DFT (r2SCAN) predicts that Se on Si's site at the perfect screw dislocation in silicon in Fd-3m (Burgers vector 1/2⟨110⟩, line along ⟨110⟩, core structure: glide set, reconstructed with a double period, one defect per 15.4 Å of line) has a shortest interatomic distance from Se in the bulk crystal (charge state +1) of 2.54 Å, a Löwdin partial charge of Se in the bulk for the +1 charge state of 0.04 e and a Hirshfeld μ(Se), bulk site, charge state +1 of 0.05 μB.